Calculated properties

## Ca3MgSe4 (P-43m)
MS2 results
remark: doubtful: it includes the strain energy of another functional's geometry
energy of mixing from MgSe and CaSe in the F-43m structure: 24.60 meV/atom